DFT results

PBEsol+SOC predicts that Cd<sub>2</sub>MgPbSSe<sub>2</sub>Te in P1 (remark: doubtful: it includes the strain energy of another functional's geometry) has an enthalpy of mixing ΔH<sub>mix</sub> from the Cm end members PbCd<sub>3</sub>TeSSe<sub>2</sub> and PbMg<sub>3</sub>TeSSe<sub>2</sub> of 1.331 meV/atom.